Computed values

Cd2HgSSe2 (Cmc21), (010) surface, 3.7 Å film; DFT-HSE06; ionization energy: 6.04 eV
WMoSe<sub>2</sub>Te<sub>2</sub>, neutral Te vacancy in a sheet, 36-atom cell; HISS (remark: doubtful); ionization energy: 5.57 eV
CdSbP (C2, No. 5), (100) face, 6.6 Å film; DFT-PBEsol; ionization energy: 4.59 eV
Sn<sub>3</sub>Se<sub>2</sub>S<sub>4</sub> (P-1, No. 2), 2D slab, 1 layer; r2SCAN+D3(BJ); ionization energy: 6.79 eV
SrGeV<sub>2</sub>O<sub>8</sub> (C2/m, No. 12), (100) face, 8.4 Å film; DFT-PBEsol; ionization energy: 6.47 eV
CsRbIn2O2 (Cm), (010) surface, 5.3 Å film; HSE03+SOC (remark: doubtful: the cells may differ in a second way, such as a distortion that only some of them made, so their differences needn't come from the stated change); ionization energy: 2.97 eV
KSmF<sub>4</sub> (Pnma, No. 62), (001) face, 15.3 Å film; DFT-r2SCAN; ionization energy: 5.29 eV
GaAl<sub>4</sub>AsSb<sub>4</sub> (R3m, No. 160), (11-20) face, 8.6 Å film; vdW-DF3-opt2; ionization energy: 5.07 eV
GaAl<sub>3</sub>N<sub>3</sub>As (P3m1, No. 156), (11-20) face, 8.2 Å film; r2SCAN+D3(BJ)-ATM; ionization energy: 4.30 eV
In<sub>3</sub>AlN<sub>2</sub>As<sub>2</sub> (Cm, No. 8), (010) face, 7.3 Å film; DFT-r2SCAN; ionization energy: 4.92 eV
BaSnO<sub>3</sub> (R-3, No. 148), (11-20) face, 5.7 Å film; r2SCAN+D3(BJ); ionization energy: 5.64 eV; vs measured: BaSnO3 (Pm-3m): ionisation energy = 7.01 eV
CsHS (I4/m, No. 87), (101) face, 12.0 Å film; AM05; ionization energy: 3.95 eV